CsAgBr2I (I4/mmm)
functional: r2SCAN meta-GGA
formation enthalpy: -1.13 eV per atom

RuCo2Ni (Cm), shear strain of +0.75% between the [100] and [010] directions
functional: rSCAN
calculated bandgap: 0.00 eV

TaPtSi (Pnma)
functional: r2SCAN meta-GGA
near-Fermi-level density of states (DOS, window half-width ≈ 0.4 eV): 0.482 states/eV per atom

Ba3SrTaNbO9 (P3m1), +1% (0001) biaxial strain
functional: evGW@r2SCAN
calculated bandgap: 5.47 eV

CmCl3 (P6_3/m)
functional: LDA+U+SOC
total magnetic moment per atom: 1.65 μB per atom

CrRh3 (Pm-3m)
functional: MN15-L
remark: doubtful
total magnetic moment per atom: 0.53 μB per atom

RhMgIn3 (Pm-3m)
functional: DFT-LDA
calculated bandgap: 0.00 eV

cubic InN, shear strain of +2.25% between the [110] and [001] directions
functional: DFT (PBEsol)
strain energy: 1.924 meV/atom
stress in shear: 1.782 GPa

VS3 (Cmcm)
functional: r2SCAN meta-GGA
remark: not the ground state; doubtful: a missing or small moment may come from starting with too little spin, or none
near-Fermi-level density of states (DOS, window half-width ≈ 0.2 eV): 0.498 states/eV per atom

Nb2PtCo3 (R-3m)
functional: PBEsol+DMFT
maximum long-time d-shell magnetic moment in the paramagnetic phase: 0.343 μ_B
largest instantaneous d-shell moment m_inst: 1.761 μ_B
quasiparticle mass renormalisation: 1.427

PdCo2PtSn2 (P3m1)
functional: DFT-LDA
total magnetic moment per atom: 0.05 μB per atom

Ru4NiAl3 (P4/mmm)
functional: MACE-MPA-0 (machine-learned potential)
formation enthalpy: -0.42 eV per atom

W3S2Se2Te2 (P3m1), -1% (0001) biaxial strain
functional: HSE06+D3(BJ)
calculated lowest direct bandgap: 0.782 eV
strain energy: 3.525 meV/atom
mean biaxial stress (tension positive): -2.764 GPa

TiNb3CN3 (P3m1)
functional: DFT-LDA
remark: doubtful: it includes the strain energy of another functional's geometry
formation enthalpy: -1.34 eV per atom

Li2ScMnSe4 (P2/m)
functional: DFT (PBEsol)
formation enthalpy: -1.14 eV per atom

Zr3NiGe2Si2 (Pmm2), on the lattice of Ti3NiGe2Si2
functional: r2SCAN meta-GGA
mean NN distance: 2.465 Å
avg. 1NN shell distance (Zr site): 2.816 Å

Mg6SnO8 (Fm-3m)
functional: HSE06 hybrid DFT
formation enthalpy: -2.57 eV per atom

InGa4P2As3 (Imm2), -3% (001) biaxial strain
functional: PET-OMAD-S (machine-learned potential)
volume: 22.0 Å^3/atom

In4AlP3Bi2 (I-4m2)
functional: DFT (PBEsol)
formation enthalpy: -0.04 eV per atom

K2NiPbO4 (P2/m), spins ferromagnetic
functional: r2SCAN meta-GGA
total magnetic moment per atom: 0.25 μB per atom

Ti8SiGeC4S2 (Imm2), under an applied pressure of 16 GPa
functional: DFT (PBEsol)
near-Fermi-level density of states (DOS, window half-width ≈ 0.4 eV): 0.301 states/eV per atom

Cs4CdZnSn2 (C2/m)
functional: r2SCAN meta-GGA
K_0: 12 GPa

GeSi6C (Amm2), -0.75% uniaxial deformation along [001]
functional: DFT (PBEsol)
near-Fermi-level density of states (DOS, window half-width ≈ 0.2 eV): 0.132 states/eV per atom
strain energy: 0.344 meV/atom
uniaxial stress (tension positive): -0.730 GPa

Mn3Sn2 (Pnma)
functional: PBEsol+DMFT
calculated bandgap: 0.00 eV

Sn2Zr2S7Se (P3m1)
functional: PET-OMat-S+D3(BJ) (machine-learned potential)
volume: 22.5 Å^3/atom

RhPtNiGa (F-43m), +1.5% (110) biaxial strain
functional: HSE06 hybrid DFT
total magnetic moment per atom: 0.33 μB per atom

2H-BaNiO3 (P63/mmc)
functional: PBEsol+DMFT
maximum long-time d-shell magnetic moment in the paramagnetic phase: 0.007 μ_B
largest instantaneous d-shell moment m_inst: 1.178 μ_B

In2Ga2AsSb3 (R-3m), -2.25% uniaxial deformation along [0001]
functional: r2SCAN meta-GGA
strain energy: 1.628 meV/atom
uniaxial stress (tension positive): -0.788 GPa

Zr2AuAg (Pmma)
functional: DFT (PBEsol)
near-Fermi-level density of states (DOS, window half-width ≈ 0.2 eV): 0.548 states/eV per atom

wurtz-stannite AgCd2GaS4, (001) plane strained biaxially by -4.5%, remaining dimensions unchanged
functional: PBEsol+D3(BJ)
electron band mass: 0.14 m_e

Bi6O8Te (R-3)
functional: MACE-MPA-0 (machine-learned potential)
lowest optical phonon frequency at Γ (imaginary shown as negative): -32.65 cm⁻¹

TiSn3TeS7 (Pm)
functional: r2SCAN+D3(BJ)
formation enthalpy: -0.72 eV per atom